Computed values

formula, symmetry, system, theory, remark, result
ErY5O9, "P31m, No. 157", middle pair, PBEsol, -, net spin magnetic moment per cell 6 μ_B; largest local magnetic moment (spin contribution) 2.857 μ_B
ZnPtCe, "Pnma, No. 62", "(001) facet, 7.9 Å film", PBEsol, -, surface energy per unit area 1.51 J/m2
orthorhombic Cu2GeSe3, Imm2, "(010) surface, 11.7 Å film", PET-MAD-S 1.6 (machine-learned potential), -, surface energy per unit area 0.30 J/m2
AgCaAsO4, "I-4, No. 82", "neutral interstitial F, 28-atom cell", PBEsol, -, net spin magnetic moment per cell 1.001 μ_B; largest local magnetic moment (spin contribution) 0.310 μ_B
B2 PtSc, "Pm-3m, No. 221", "(110) facet, 6.9 Å film", PBEsol, -, "near-Fermi-level density of states (DOS, window half-width ≈ 0.2 eV) 0.670 states/eV per atom"
Au4NiY5, "P4/mmm, No. 123", "(110) facet, 5.0 Å film", HSE06, -, vacuum work function 3.21 eV
Gd2GeO5, "P21/c, No. 14", "W substituting for Ge, 1 in 4", PBEsol, -, ΔE_sub 1.41 eV
NbMo3, Fm-3m, -, LDA, doubtful: it includes the strain energy of another functional's geometry, formation energy per atom -0.08 eV/atom
W6NbTa5, "Immm, No. 71", "neutral Ta vacancy (site 1 of 3), 24-atom cell", PBEsol, -, "near-Fermi-level density of states (DOS, window half-width ≈ 0.4 eV) 0.809 states/eV per atom"
Ge2Sb4SeTe7, Pm, "neutral Sb-on-Ge antisite (site 1 of 2), 28-atom cell, from the pure elements", r²SCAN, doubtful: it includes the strain energy of another functional's geometry, E_form 0.38 eV
NiFe2W, "I-4m2, No. 119", -, SOGGA, doubtful: it includes the strain energy of another functional's geometry, formation energy per atom 0.01 eV/atom
MnAgSe2, "P-3m1, No. 164", "(11-20) facet, 3.8 Å film", PBEsol, doubtful, "near-Fermi-level density of states (DOS, window half-width ≈ 0.2 eV) 0.502 states/eV per atom"
LiNaTe, "P4/nmm, No. 129", "(100) facet, 9.0 Å film", sX-LDA, -, calculated minimum direct energy gap 2.315 eV
Pt2Rh4Sc2B, "I4/mmm, No. 139", "(101) facet, 18.4 Å film", HISS, -, calculated bandgap 0.00 eV
In5P2As2Sb, "Cm, No. 8", -, HSE06, -, calculated bandgap 0.43 eV
Al4AgNiCo2, "Cmmm, No. 65", "(100) facet, 9.1 Å film", PBEsol, -, calculated bandgap 0.00 eV